Formula & Symmetry & Functional & Result \\
\hline
Zr3NbCo8 & R3m & r2SCAN & plasma frequency 2.48 eV; rms Fermi velocity 2.02 ×10⁵ m/s; resistivity times mean free path 17.9 ×10⁻¹⁶ Ω m²; lowest plasma frequency 2.22 eV; highest plasma frequency 2.60 eV; resistivity times mean free path along best axis 16.0 ×10⁻¹⁶ Ω m² \\
monoclinic CsLiPuO$_3$ & P2$_1$/m, No. 11 & r2SCAN & energy above hull 0.0 meV/atom; cohesive energy 4.96 eV/atom; density 6.64 g/cm³; formation energy with spin-orbit coupling -2.642 eV/atom \\
TiTcBe4 & F-43m & r2SCAN & permittivity at 633 nm (ε1) 27; permittivity at 633 nm (ε2) 33 \\
monoclinic SrAuSn$_2$ & P2$_1$/m, No. 11 & r2SCAN & permittivity at 633 nm (ε1) 2.5; permittivity at 633 nm (ε2) 16 \\